First-principles data

We ran PBEsol + transition-state theory with r2SCAN vibrations on Al6Re in Cmcm, no. 63 (at stoichiometry) (remark: the same calculation in r2SCAN missed its lab check on diffusion in compounds; a lower path may exist) and found that its E_a of Al net-transport diffusivity (not tracer) at 300 °C, ∥ c is 1.67 eV, its base-10 logarithm of the net-transport diffusion coefficient of aluminum along [001], as distinct from its tracer value, in cm²/s at 100 °C is -24.4, its base-10 logarithm of the net-transport diffusion coefficient of aluminum along [001], as distinct from its tracer value, in cm²/s at 300 °C is -16.5 and its base-10 logarithm of the net-transport diffusion coefficient of aluminum along [001], as distinct from its tracer value, in cm²/s at 400 °C is -14.3.